Simulation summary

[optB88-vdW//rev-vdW-DF2] reaction 6 MoOCl3(g) → Mo(s) + 4 MoOCl4(g) + MoO2Cl2(g) (remark: this method missed its lab check, putting depositions too far uphill): ΔEel for the reaction = -0.93 eV, reaction free energy at 200 °C with each gas at 1 bar = 1.02 eV, reaction free energy at 300 °C with each gas at 1 bar = 1.40 eV, reaction free energy at 400 °C with each gas at 1 bar = 1.79 eV
[rev-vdW-DF2] single C dopant replacing a host atom 3.1 Å under the W(100) surface, structural relaxation displaces carbon from the site (remark: this method missed its lab check on pure metals): reaction energy for C substitution on the W site, consuming CH4(g) and producing 2 H2(g) and W(s) = 4.03 eV, segregation energy ΔE_seg referenced to a like site 4.6 Å beneath the surface (negative values favour this site) = -0.01 eV
[HSE06 on r2SCAN geometries] a-In–Ga–Zn–O with cation ratio In:Ga:Zn = 1:3:2, In atom (bonded to 4 O; to 5 O without the defect; 2.85 Å from the defect) at interstitial H (charge -1; as H on metal; nearest metals In at 1.8 Å, Zn at 2.0 Å, In at 2.8 Å, Ga at 2.9 Å and Zn at 3.2 Å) (remark: such values missed their lab check, which had only other elements; a learned potential made the glass; usually not the lowest form at this charge): ¹¹⁵In NQCC (C_Q) = 289 MHz
[r2SCAN] O vacancy (V_O) in an MIM stack of amorphous SiO2 with TaN(001) electrodes, 4.0 more O atoms/nm², in amorphous SiO2, 5.9 Å from the outermost electrode layer at interface 1, site with 2 Si nearest neighbours, areal density 8.0×10¹³ cm⁻² (remark: one site in one model; not checked against measurements): defect formation energy, EF set by the metal electrode, μ from the total energy of the O2 molecule = 5.77 eV, segregation energy of this site's O to the nearer interface (negative = segregation favored) = 2.07 eV
[RPBE//rev-vdW-DF2] CH3CH2CH2CH3(ads) on the mixed Ni–Si termination of NiSi(010) (unit cell edges b < a < c) (remark: the same calculation in rev-vdW-DF2 missed its lab check): E_ads (negative if bound) = 0.26 eV, energy of formation from CH4(g) and H2(g) = 2.65 eV
[rev-vdW-DF2] reaction Cu(dmap)2* → Cu(CH3N(CH3)CH2C(CH3)O)(dmap)* + H* on Al-terminated θ-CuAl2(001) precovered with 21.9 Cu per nm², 1.83 nm² cell, dmap: 1-dimethylamino-2-propoxide (remark: this method missed its lab check on clean surfaces' barriers; the surface itself rearranges; a bond is so stretched that an adsorbate may be little more than its pieces; the layer has a lower arrangement that the search missed; the barrier may be far too high, as the path may not begin at the reactant's lowest pose; the layer rearranges into a lower form than its reference; the layer is metastable): intrinsic activation energy of the surface step, from the adsorbed reactant = 1.34 eV
[r2SCAN (VASP)] SiC (silicon carbide) [P63mc, #186], substitutional Hf on the Si site at the (5,3) triple Shockley stacking fault on the (0001) plane, polytype 4H, Zhdanov numbers along the outward normal of the Si face, net charge 0: relaxation volume far from the fault = 10.1 Å³
[LAK on r2SCAN geometries] a-In–Ga–Zn–O with cation ratio In:Ga:Zn = 2:1:1, O atom (bonded to 3 In and 1 Zn; 2.85 Å from the defect) at an O vacancy holding one H (charge +1; as H on metal; the missing O was bonded to 3 In and 1 Zn; nearest metals In at 1.9 Å, In at 2.2 Å, In at 2.3 Å, Ga at 3.5 Å and Zn at 3.5 Å) (remark: such values missed their lab check; a learned potential made the glass; includes a lasting rearrangement of the glass): electric quadrupole coupling constant C_Q of the O-17 nucleus = -2.40 MHz
[LAK + Boltzmann transport with a constant mean free path] Hf2Co [Fd-3m, #227], geometry optimized at the r²SCAN level (remark: the same calculation in r2SCAN missed its lab check): ordinary low-field Hall coefficient RH at 295 K (negative for electrons) = -1.81 ×10⁻¹⁰ m³/C
[transition-state theory on r2SCAN+rVV10] a-SiO2 (4.1 OH/nm²), tetrakis(dimethylamido)hafnium adsorbed on a full inhibitor layer of butylphosphonic acid (bound by BuPO3H2 + OH* → PC4H10O3* + H2O; 3.4 per nm²), A = 1.45 nm² per cell (remark: not checked against measurements; one patch of a glass that a learned potential made; the slab has a lower form; with estimated vibrations): lg(k_des/s⁻¹), molecular desorption, T = 150 °C = 12.3
[B2GP-PLYP-D3(BJ)//ωB97X-D3(BJ)] gas-phase dissociation SiF3(NEt2) → SiF2(NEt2) + F (remark: not checked against measurements): BDE at 0 K = 6.93 eV
[PBEsol] clean Si0.5Ge0.5(001)-2×1, band of the Si-H stretch of SiH bonded to two Ge and Si (one mode per cell) at the reacting site after the step SiH2Cl2(g) → SiHCl2* + H* (at the two atoms of one dimer (bare Si and bare Si)), in-plane cell area of 2.5 nm² (remark: not checked against measurements; the product may have lower forms): IR intensity per cell with the field normal to the surface = 9.4 km/mol